Simulation summary

NbAuAl$_{2}$ (#123), under biaxial strain of -1% in the (100) plane
functional: DFT (PBEsol)
near-Fermi-level density of states (DOS, window half-width ≈ 0.2 eV): 0.358 states/eV per atom
average v$_{F}$: 4.761 10⁵ m/s
ΔE vs. the undeformed cell: 2.347 meV/atom
mean in-plane stress σ$_{∥}$ (positive = tensile): -2.330 GPa